{"compound": "BaGe₄O₉", "space_group": "P321", "system": "arsenic atom occupying a germanium lattice site (AsGe), 6g site at (0.15, 0.66, 0.59)", "method": "r²SCAN with HSE06 band edges", "remark": "The perfect crystal gains by a distortion that a defect or a carrier set off in another calculation, so it is probably unstable at 0 K, and these numbers are for the undistorted form", "zero phonon line (hole capture at charge -1) [eV]": 3.28, "relaxation energy (hole capture at charge -1) [eV]": 1.58, "mean phonon energy (hole capture at charge -1) [meV]": 53, "lower bound on the Huang Rhys factor (hole capture at charge -1)": 29.9, "classical barrier to nonradiative capture (hole capture at charge -1) [eV]": 0.46, "emission peak if radiative (hole capture at charge -1) [eV]": 1.70}
{"compound": "alpha-quartz SiO2", "space_group": "P3221", "system": "S on O's site next to interstitial H", "method": "HSE06 hybrid DFT", "net spin moment (charge +1) [μB]": 0, "net spin moment (charge -1) [μB]": 0}
{"compound": "LaLuO3", "space_group": "Pnma", "system": "V on Lu's site, in the growth that favours it most", "method": "r²SCAN with HSE06 band edges", "formation energy with Fermi level at valence band top (charge +2) [eV]": -4.40, "formation energy with Fermi level at valence band top (charge +1) [eV]": -2.21, "formation energy with Fermi level at valence band top (charge 0) [eV]": 0.62, "formation energy with Fermi level at valence band top (charge -1) [eV]": 4.49, "formation energy with Fermi level at valence band top (charge -2) [eV]": 11.04}
{"compound": "HfZrO4", "space_group": "Pc", "system": "Ga on Hf's site next to La on Zr's site, an ordered alloy", "method": "HSE06 hybrid DFT", "remark": "some electrons of Ga_Hf–La_Zr(-4) may be the host's own; the host may rearrange around Ga_Hf–La_Zr(-4); some electrons of Ga_Hf(-3) may be the host's own; the host may rearrange around Ga_Hf(-3)", "binding energy (positive if they attract) (Ga_Hf(-3) + La_Zr(-1) → Ga_Hf–La_Zr(-4)) [eV]": -0.22}
{"compound": "AgAs₂In₃Se₂", "space_group": "P4̄m2", "method": "r²SCAN+rVV10", "volume [Å³/atom]": 27.9}
{"compound": "Si", "system": "substitutional indium impurity paired with lithium at an interstitial site (In(Si)–Liᵢ)", "method": "HSE06 hybrid DFT", "binding energy (positive if they attract) (Fermi level at the valence band's top) [eV]": 0.42, "binding energy (positive if they attract) (Fermi level at mid-gap) [eV]": 0.56, "binding energy (positive if they attract) (Fermi level at the conduction band's bottom) [eV]": 0.56, "binding energy (positive if they attract) (between neutral defects) [eV]": 1.56}
{"compound": "InNbO₆Sr₂", "space_group": "P2₁/c", "system": "nitrogen atom occupying an oxygen lattice site (NO), 4e (0.19, 0.21, 0.46)", "method": "r²SCAN with HSE06 band edges", "remark": "further charges may be stable", "unpaired electrons (charge +3)": 0.00, "unpaired electrons (charge +2)": 1, "unpaired electrons (charge 0)": 1, "unpaired electrons (charge -1)": 0.00}
{"compound": "Nb4VS8", "space_group": "P63/mmc", "system": "Nb and V on each other's sites, charge: 0", "method": "r2SCAN meta-GGA", "energy to exchange two nearby atoms [eV]": 1.23}
{"compound": "rock-salt PbSe", "space_group": "Fm-3m", "system": "F on Se's site, in the growth that favours it most", "method": "r²SCAN+rVV10 with HSE06 band edges", "remark": "further charges may be stable", "formation energy with Fermi level in mid gap [eV]": 0.63}
{"compound": "La3BiO7", "space_group": "Cmcm", "system": "(110) surface, ending in half a plane of La2Bi2 over 3 O, from the bulk band edges", "method": "HSE06 hybrid DFT", "ionization energy [eV]": 5.20}
{"compound": "F₂Ge", "space_group": "P2₁2₁2₁", "system": "(101) face, Ge-terminated, with F beneath, from the bulk band edges", "method": "r²SCAN+rVV10", "ionization energy [eV]": 6.82}
{"compound": "InZr4N3", "space_group": "P63/mmc", "system": "(10-11) surface, ending in In over Zr, Zr, N, ZrN, In, N, Zr, Zr, Zr (out of ZrN), Zr, N, N, N and ZrN", "method": "r2SCAN meta-GGA", "work function [eV]": 3.18}